{"compound": "monoclinic HfO2", "space_group": "P21/c", "system": "La on Hf's site next to W on Hf's site, charge -2, spin 3/2, about C1 symmetry, nucleus: Hf with 7 O at 2.01 to 2.25 Å, 3.87 Å from the atom with the most spin", "method": "PBEsol on HSE06 geometries", "remark": "hardly checked against measurements for such a metal; the isotropic part lacks core polarization", "¹⁷⁷Hf isotropic hyperfine parameter a_iso [MHz]": 6.21, "¹⁷⁷Hf anisotropic hyperfine parameter b (A∥ = a + 2b) [MHz]": -0.52}